First-principles data

compound; case; theory; remark; result
surface reaction Ru(CH2CHCHCH2)* + O* = Ru* + CH2CHCHCH2O* on the (0001) facet of Ru; -; r2SCAN+rVV10//rev-vdW-DF2; this method puts whole depositions too far uphill; ΔEr (each adsorbed species calculated separately) 0.97 eV
SiHCl3* → SiCl3* + H* on W(110); -; rev-vdW-DF2; not checked against measurements; ΔEr (each adsorbed species calculated separately) -2.19 eV
amorphous Zr2Al2O7; reaction Al-O + NH3 → Al-NH2 + H-O of one molecule with one Al-O bond, at one 1.79 Å bond picked for a low product, with the attacked Al bonded to 4 O, and the leaving O to 2 Al and 1 Zr at angles of 112° and 135° to the bond; r2SCAN+rVV10; "this method missed its lab check on reaction energies; a learned potential made the glass; other bonds change too; the search is unsure in glasses with a metal; the attacked bond doesn't fully break"; energy of the product minus that of the free molecule plus the empty glass 0.11 eV
decomposition of adsorbed Mo(NH)Br to adsorbed MoBr and NH over the Mo/N-terminated (001) surface of β-Mo2N; -; r2SCAN+rVV10//rev-vdW-DF2; this method puts whole depositions too far uphill; ΔEr (each adsorbed species calculated separately) 0.66 eV
Si(100)(2×1)-H, one H atop each dimer atom; etch step F2(g) → F (on a further Si) + F (on the site's own Si and its neighbour Si), with the surface's Si-Si parted (the first reaction of F2 near the Si-H end group's bond of (*Si)2(*SiH)SiH), 1.18 nm² cell; HSE06-D3(BJ)//r2SCAN+rVV10; not checked against measurements; reaction energy from the separated reactants to the product -5.69 eV
bare C54-TiSi2(001); "reaction RuCpEt(CO)2 → C9H9O2Ru* + H* (by C-H scission; RuCpEt(CO)2 = dicarbonyl(cyclopentadienyl)(ethyl)ruthenium), 1.57 nm² cell"; RPBE//r2SCAN+rVV10; "not checked against measurements; the product is barely a minimum; the slab has a lower form"; reaction energy to the adsorbed products, relative to the separated reactants 0.60 eV
SiHI_ads → SiH_ads + I_ads on silicon-terminated Mo3Si(110); -; r2SCAN+rVV10//rev-vdW-DF2; not checked against measurements; ΔEr (each adsorbed species calculated separately) -0.25 eV
the reaction MoHOF3* → MoOF3* + H* on Mo(110); -; rev-vdW-DF2; this method puts whole depositions too far uphill; ΔEr (each adsorbed species calculated separately) -0.67 eV
reaction TaBr5* + SiCl3* → TaBr4* + SiBrCl3* on the Si-terminated TaSi2(10-12) surface; -; optB88-vdW//rev-vdW-DF2; this method puts whole depositions too far uphill; ΔEr (each adsorbed species calculated separately) 0.33 eV
breakdown of CH3CH already adsorbed on Al/Ir-terminated IrAl(110) into CH3* and CH*; -; RPBE//rev-vdW-DF2; not checked against measurements; ΔEr (each adsorbed species calculated separately) 0.33 eV
a-TiO2 with a surface OH coverage of 4.1 per nm²; "reaction [C5H7O2]* + Hf(NMe2)4 → NMe2* + [C5H7O2]Hf(NMe2)3* (Hf(NMe2)4 = tetrakis(dimethylamido)hafnium) at a full inhibitor layer of acetylacetone (enol) (bound by Hacac + OH* → C5H7O2* + H2O; 2.0 per nm²), less one molecule per cell,, 1.46 nm² cell"; HSE06-D3(BJ)//r2SCAN+rVV10; "not checked against measurements; one patch of a glass that a learned potential made"; reaction energy to the adsorbed products, relative to the separated reactants -1.41 eV
elementary step MoO(OH)Br2(ads) + H(ads) → MoOBr2(ads) + H2O(ads) on tetragonal MoSi2(112) with Si termination; -; rev-vdW-DF2; "this method puts whole depositions too far uphill; the surface itself rearranges"; ΔEr (each adsorbed species calculated separately) 0.76 eV
decomposition of adsorbed Al(Me-amd)(CH3)2 to surface-bound Al(Me-amd)(CH3) and CH3 fragments over Al/Ni-terminated NiAl(110); Me-amd: N,N'-dimethylacetamidinate; optB88-vdW//rev-vdW-DF2; this method puts whole depositions too far uphill; ΔEr (each adsorbed species calculated separately) 0.18 eV
Al–Cl scission in adsorbed Al(N(CH3)2)3Cl yielding surface-bound Al(N(CH3)2)3 and Cl fragments on Al-terminated γ-TiAl(110); -; rev-vdW-DF2; this method puts whole depositions too far uphill; ΔEr (each adsorbed species calculated separately) 0.12 eV
Si0.5Ge0.5(100)-(2×1), with one F on each dimer atom; "etch step F(g) → F (on the site's own Ge), with the surface's Ge-F parted (the first reaction of F• near the Ge-Si back bond of (*Si)GeF3; once the site has reacted with 2 F2), at a site where one Ge atom starts bonded to F at 1.70, F at 1.74, F at 1.75, Si at 2.38 Å, 1.22 nm² cell"; r2SCAN+rVV10; "not checked against measurements; its electronic state is in doubt; one random arrangement of the alloy"; reaction energy from the separated reactants to the product -3.66 eV
*CCH2CHC + *O → *CCHCHC + *OH on Ir(211); -; rev-vdW-DF2; not checked against measurements; ΔEr (each adsorbed species calculated separately) 0.01 eV
dissociation of adsorbed CCCC into 2 adsorbed C2 on the Al-terminated RuAl(100) surface; -; optB88-vdW//rev-vdW-DF2; not checked against measurements; ΔEr (each adsorbed species calculated separately) -0.01 eV
the reaction Me-amd* + CH3CH2OH* → HMe-amd* + CH3CH2O* on Ni(111); HMe-amd: N,N'-dimethylacetamidine, Me-amd: N,N'-dimethylacetamidinate; r2SCAN+rVV10//rev-vdW-DF2; not checked against measurements; ΔEr (each adsorbed species calculated separately) -0.41 eV
*CHCHCHCHCHO + *O → *CHCHCHCHCO + *OH on Co(0001); -; RPBE//rev-vdW-DF2; not checked against measurements; ΔEr (each adsorbed species calculated separately) 0.09 eV
PH* → H* + P* on Rh(111); -; optB88-vdW//rev-vdW-DF2; not checked against measurements; ΔEr (each adsorbed species calculated separately) -0.56 eV
pristine TiN(100); "reaction SiMe3(NHSiMe3) → hmds* + H* (by N-H scission, with the H going to the surface's N; SiMe3(NHSiMe3) = hexamethyldisilazane), 1.16 nm² cell"; RPBE//r2SCAN+rVV10; not checked against measurements; reaction energy to the adsorbed products, relative to the separated reactants 2.01 eV
methylated amorphous SiO2 (a model of SiOCH), with 2.8 Si-CH3 and 1.4 OH per nm²; reaction O-H* + EtI → O-C2H5* + HI (EtI = iodoethane), 1.45 nm² cell; HSE06-D3(BJ)//r2SCAN+rVV10 with a ωB97M-V cluster correction; "not checked against measurements; one patch of a glass that a learned potential made; the slab may have a lower form"; "reaction energy to the adsorbed products, relative to the separated reactants -0.10 eV; reaction energy including product desorption, relative to the separated reactants 0.20 eV; ΔE_des (gaseous product) 0.29 eV"
amorphous Si3N4 with 4.3 NH2 and 4.3 NH per nm²; "reaction N-H* + MoO2Cl2 → N-MoO2Cl* + HCl at a full inhibitor layer of butylamine (bound by BuNH2 → C4H11N*; 1.7 per nm²), less one molecule per cell,, 1.16 nm² cell"; HSE06-D3(BJ)//r2SCAN+rVV10; "not checked against measurements; its edge-sharing tetrahedra may be unusually reactive; one patch of a glass that a learned potential made; the slab has a lower form"; reaction energy including product desorption, relative to the separated reactants -0.86 eV
SiBr3N(CH3)2* → N(CH3)2* + SiBr3* on Si-terminated NbSi2(10-12); -; RPBE//rev-vdW-DF2; not checked against measurements; ΔEr (each adsorbed species calculated separately) -0.93 eV
reaction of adsorbed CH with adsorbed O to form adsorbed OH and adsorbed C on Cu(111); -; rev-vdW-DF2; not checked against measurements; ΔEr (each adsorbed species calculated separately) 0.68 eV
hydroxylated monoclinic ZrO2(-111), with 4.5 bridging OH per nm²; reaction O-H* + HfCp2Cl2 → O-Hf(C5H5)Cl2* + CpH (HfCp2Cl2 = dichlorobis(cyclopentadienyl)hafnium), 1.33 nm² cell; r2SCAN+rVV10; "not checked against measurements; other bonds change too"; reaction energy including product desorption, relative to the separated reactants -1.73 eV
AlH* dissociation to Al* and H* on Al-terminated Al3Ta(110); -; RPBE//rev-vdW-DF2; this method puts whole depositions too far uphill; ΔEr (each adsorbed species calculated separately) -0.13 eV
Cu2O(100) slab with 5.6 bridge-bonded OH per nm² (native Cu oxide model); "reaction O-H* + MoCl5 → O-MoCl4* + HCl at a full inhibitor layer of ethanol (bound by EtOH + OH* → C2H5O* + H2O; 5.6 per nm²), less one molecule per cell,, 1.43 nm² cell"; HSE06-D3(BJ)//r2SCAN+rVV10; "not checked against measurements; its electronic state is in doubt; the separated products may be too high"; reaction energy including product desorption, relative to the separated reactants -1.11 eV
amorphous WO3 with 4.1 OH per nm² (a model of tungsten's native oxide); reaction O-H* + Hf(MeCp)2Me2 → O-Hf(MeCp)2Me* + CH4 (Hf(MeCp)2Me2 = dimethylbis(methylcyclopentadienyl)hafnium), 1.46 nm² cell; rev-vdW-DF2//r2SCAN+rVV10; "not checked against measurements; one patch of a glass that a learned potential made"; "reaction energy to the adsorbed products, relative to the separated reactants -2.73 eV; reaction energy including product desorption, relative to the separated reactants -2.58 eV; ΔE_des (gaseous product) 0.15 eV"
surface reaction SiH3N(CH3)2_ads → SiH2N(CH3)2_ads + H_ads on NiSi(111), Ni/Si termination; -; rev-vdW-DF2; not checked against measurements; ΔEr (each adsorbed species calculated separately) -1.13 eV
amorphous Ta2O5 with 4.7 OH per nm²; reaction O-H* + HfCp2Me2 → O-Hf(C5H5)2Me* + CH4 (HfCp2Me2 = bis(cyclopentadienyl)dimethylhafnium), 1.27 nm² cell; ωB97M-V//r2SCAN+rVV10; "not checked against measurements; one patch of a glass that a learned potential made; the slab has a lower form"; "reaction energy to the adsorbed products, relative to the separated reactants -3.24 eV; reaction energy including product desorption, relative to the separated reactants -2.99 eV; ΔE_des (gaseous product) 0.25 eV"
Langmuir–Hinshelwood step Mo(OH)* + H* → Mo* + H2O* on Si-terminated Mo5Si3(110); -; optB88-vdW//rev-vdW-DF2; this method puts whole depositions too far uphill; ΔEr (each adsorbed species calculated separately) 1.79 eV